According to PBEsol, MgTe (magnesium telluride) (space group #225) (+1% uniaxial strain along [001], other dimensions held) has a strong-absorption edge at α = 10 × 10⁴ cm⁻¹ of 2.431 eV, a reflectivity at 589 nm of 33.79 %, a refractive index n (λ = 589 nm) of 3.776, an extinction coefficient κ (λ = 589 nm) of 0.021, a refractive index n (λ = 193 nm) of 1.135 and an extinction coefficient κ (λ = 193 nm) of 2.688. At the SOGGA11 level, CdCr2VO6 (cadmium chromium vanadium oxide) (space group #146) (R3 order with 12% unlike pairs) (remark: doubtful: it includes the strain energy of another functional's geometry) shows a configurational energy relative to the ordered R3 structure containing 100% unlike pairs of 2.253 meV per atom. According to PBEsol, Cu2Zn2F7 (copper zinc fluoride) (space group #12) (on the lattice of Ag2Zn2F7) has a highest spin magnetic moment among all atomic sites of 0.402 μB. According to HSE06, AsBiGa2 (space group #122) (at 4.5 GPa) has a V/N of 25.2 Å³ per atom. According to PBEsol, Au3BrI2 (space group #44) has a formation energy per atom of -0.02 eV atom⁻¹. At the r²SCAN+D3(BJ) level, SrBi2O4 (space group C2/m) shows a m_e* of 0.45 mₑ. At the PBEsol level, Tl2LiAlH6 (space group Fm-3m) (remark: without LO-TO splitting) shows a highest-frequency Γ mode without LO–TO splitting of 1447 cm⁻¹. At the rSCAN level, InAsS3Se (space group P1) shows a m_e* of 0.91 mₑ. At the MS1 level, BiGaO2S (space group #99) shows a m_e* of 0.32 mₑ. At the r2SCAN level, Ta4CrFe3 intermetallic (space group #139) (I4/mmm order with 50% unlike pairs) (remark: doubtful) shows a V/N of 14.3 Å³ per atom. According to optB88-vdW, W3Se4 (tungsten selenide) (space group #176) (on the lattice of Nb3Se4) has a calculated VBM–CBM gap of 0.00 eV. At the HSE06 level, IrRe3 intermetallic (space group #221) shows a calculated VBM–CBM gap of 0.00 eV. At the PET-OMAD-S (machine-learned potential) level, WCuAl intermetallic (space group #74) (remark: without LO-TO splitting) shows a highest-frequency Γ mode without LO–TO splitting of 544 cm⁻¹. At the r²SCAN+rVV10 level, Br6CdGe2 (space group #12) (on the lattice of PbGe2Br6) shows a mean nearest-neighbour distance of 2.827 Å and a Cd-site bond length averaged over the 6 nearest neighbours of 2.818 Å. At the TM level, FeIr3 intermetallic (space group #139) shows a V/N of 13.5 Å³ per atom. At the HSE06 level, FeCo4Pd intermetallic (space group #191) (remark: doubtful: it includes the strain energy of another functional's geometry) shows a formation energy per atom of -0.13 eV atom⁻¹. According to r2SCAN, MgCd3Hf4N8 (magnesium cadmium hafnium nitride) (space group #5) (on the lattice of MgZn3Hf4N8) has a m_e* of 0.48 mₑ. According to r2SCAN, Cd4SeTeS2 (space group Amm2) (-0.8% biaxial strain in the (100) plane) has a longest center-to-vertex distance in the Se coordination polyhedron of 2.674 Å and a strain perpendicular to the (100) plane of 0.795 %. According to MACE-MPA-0 (machine-learned potential), Y3NbO7 (yttrium niobium oxide) (space group #62) has a bulk modulus B of 126 GPa. According to HSE06, Ag2Br2Cl2Mg (space group #65) has a V/N of 25.4 Å³ per atom. According to r2SCAN, HfGaS2 (hafnium gallium sulfide) (space group #166) has a V/N of 23.4 Å³ per atom. At the PET-OMat-S (machine-learned potential) level, In5N2P2Sb (space group #119) shows a V/N of 23.4 Å³ per atom. According to PBEsol, Y5C (yttrium carbide) (space group #166) has a formation energy per atom of -0.14 eV atom⁻¹. At the HSE06+D3(BJ) level, Se2Te4Zr3 (space group #164) (-2.25% biaxial strain in the (0001) plane) shows an electronic DOS in a window of about ±0.2 eV centered on the Fermi energy of 0.229 states/eV per atom and a ⟨σ_∥⟩ (tension positive) of -2.290 GPa. At the PBEsol level, MoCo2Pt intermetallic (space group #123) (remark: without LO-TO splitting) shows a highest-frequency Γ mode without LO–TO splitting of 221 cm⁻¹. According to MACE-MPA-0+D3(BJ) (machine-learned potential), La2O5Se2Sn2 (space group #139) has a lowest Γ-point phonon frequency excluding acoustic modes (imaginary reported as negative) of 38.14 cm⁻¹. At the HSE06 level, NaAlCr2O8 (sodium aluminum chromium oxide) (space group #12) shows a V/N of 13.1 Å³ per atom. At the rev-vdW-DF2 level, 1T-MoS2 (at 2 GPa) shows an electronic DOS in a window of about ±0.2 eV centered on the Fermi energy of 0.456 states/eV per atom and a mean Fermi speed of 3.876 10⁵ m/s. According to GAM, YHg2Al2 intermetallic (space group #139) (on the lattice of YAu2Al2) (remark: doubtful: it relaxed to a cell whose proportions differ from the given one's by over 8%) has an electronic DOS in a window of about ±0.2 eV centered on the Fermi energy of 0.406 states/eV per atom. At the r2SCAN level, Ti2SnN (titanium tin nitride) (space group #194) shows a V/N of 14.5 Å³ per atom. According to r²SCAN+D3(BJ), TiTa2SnS8 (titanium tantalum tin sulfide) (space group #10) (on the lattice of TiTa2VS8) has a bulk modulus B of 60 GPa. At the PET-OMat-S (machine-learned potential) level, CaGeO7SiZr (space group #1) (-2.4% biaxial strain in the (001) plane, other dimensions held) shows a strain energy E_s of 14.08 meV per atom and a ⟨σ_∥⟩ (tension positive) of -7.284 GPa.